First-principles data

When a two-dimensional crystal of AgP2F12 is calculated with DFT-PBEsol (remark: doubtful: the average over energy may be far from the value at the Fermi level itself, and can even change the other way), the N(E) within ~0.4 eV of EF is 0.188 states/eV per atom.
We ran BEEF-vdW on Co4Ni2Al9 [R3] and found that its N(E) within ~0.4 eV of EF is 0.652 states/eV per atom and its E_mix (ref. Co2Al3 and Ni2Al3, both P-3m1) is -3.852 meV atom⁻¹.
We ran DFT-PBEsol on Co7Ga [Fm-3m] and found that its N(E) within ~0.4 eV of EF is 1.398 states/eV per atom, its spin polarization P close to the Fermi level is -54.69 % and its highest spin moment of any atom is 1.508 μ_B.
We ran DFT (LDA) on substitutional Br on the Se site (BrSe) in TaW3S6Se2 [Pmm2] (on 1 of 4 sublattice sites) and found that its N(E) within ~0.4 eV of EF is 0.168 states/eV per atom.
When substitutional Mn on the Fe site (MnFe) (site 3 of 4) in Fe13Si3 [Pm-3m] (on 1 of 26 sublattice sites) is calculated with DFT-PBEsol, the N(E) within ~0.4 eV of EF is 0.980 states/eV per atom, the spin polarization P close to the Fermi level is 27.09 %, the total spin moment per cell is 42.57 μ_B and the highest spin moment of any atom is 2.445 μ_B.
We ran MGGAC on moncheite (PtTe2) and found that its N(E) within ~0.4 eV of EF is 0.336 states/eV per atom.
We ran DFT (r2SCAN) on a neutral Ge-on-Zn antisite (GeZn) in Rh2ZnGe [Fm-3m] (calculated in a cell of 32 atoms) and found that its N(E) within ~0.4 eV of EF is 0.544 states/eV per atom.
When Sb10Se3 [R-3m] is calculated with DFT (LDA), the N(E) within ~0.4 eV of EF is 0.160 states/eV per atom.